compound; space group; theory; remark; result
Mg2Rh4GaSn; P4/mmm; r2SCAN; -; states at Fermi level with spin-orbit coupling 0.19 per eV per atom
Chevrel-phase ErMo6Se8; -; r2SCAN; -; formation energy -0.83 eV/atom
intermetallic Ti4PdBi; C2/m; r2SCAN; -; "resistivity times mean free path along worst axis 24.2 ×10⁻¹⁶ Ω m²; spin polarisation of current -4 %"
C6H10Cl4CuN8; P21/c; r²SCAN+rVV10 shifted to the HSE06 gap; -; "refractive index at 589 nm (at 9° from c) 1.68; refractive index at 589 nm (nearly perpendicular to the bc plane) 1.76; refractive index at 589 nm (along b) 1.84"
SmBrClF; R3m; r²SCAN+rVV10; -; mean electron effective mass 1.00 m_e
cesium thulium neptunium sulfide Cs3Tm3NpS8; R-3m; r²SCAN+rVV10; 4f levels left out; "energy above hull 2 meV/atom; density 5.25 g/cm³; net moment without 4f moments 0.00 μB per formula unit"
Ca5(PO4)3; P63/m; r2SCAN; -; formation energy -3.08 eV/atom
Tl2SbF5; Cmcm; r²SCAN+rVV10; -; "mean Bader basin volume (Tl) 26.8 Å³; mean Bader basin volume (Sb) 18.5 Å³; mean Bader basin volume (F) 14.2 Å³"
Na2InAlS4; I-4; r²SCAN+rVV10; -; "shear modulus 10.4 GPa; Young's modulus 28.3 GPa; Poisson ratio 0.36; density 2.75 g/cm³; hydrostatic bulk modulus 27.3 GPa; universal anisotropy index 7.2"
CuPS4; C2/c; HSE06; -; "calculated least direct gap 1.80 eV; calculated band gap with spin-orbit coupling 1.71 eV"
rubidium gold chloride Rb5AuCl4; I4/mmm; r²SCAN+rVV10; -; electron mass (in the ab plane) 0.32 m_e
NiCuAs; P4/nmm; r2SCAN; -; "wavelength (dip in reflectance) 390 nm; reflectance (dip in reflectance) 36 %"
intermetallic Sm2Mn2Fe15; R-3m; r2SCAN; -; "site moments without 4f moments (Sm) -0.35 μB; site moments without 4f moments (Mn) 3.55 μB"
CrSeI; Cmcm; r²SCAN+rVV10; -; "mean Bader charge (Cr) 1.25 e; mean Bader charge (Se) -0.81 e; mean Bader charge (I) -0.44 e"
CrAmTeO6; P-31c; r²SCAN+U; -; "electrons per atom (filled shells, Cr 3d) 4.1; band centre from the valence band top (filled shells, Cr 3d) -2.94 eV; electrons per atom (filled shells, Am 6d) 1.0; band centre from the valence band top (filled shells, Am 6d) -4.83 eV; electrons per atom (filled shells, Am 5f) 6.2; band centre from the valence band top (filled shells, Am 5f) -0.65 eV"
manganese gallium chloride MnGa2Cl4; Pbam; r²SCAN+U+rVV10; -; "electron density of states mass 1.4 m_e; effective density of conduction states at 300 K 4.4e+19 per cm³; distance to the next conduction band of its spin 0.02 eV; hole mass 1.2 m_e; hole density of states mass 1.8 m_e; effective density of valence states at 300 K 6.1e+19 per cm³"